DFT results

| formula | symmetry | case | functional | calculated min. direct gap [eV] |
|---|---|---|---|---|
| K2Sn2S5 | C2/c | on the r2SCAN+rVV10 structure | QSGW | 3.45 |